Co4Fe [#12] | SevenNet-0 (machine-learned potential) | bulk modulus K: 187 GPa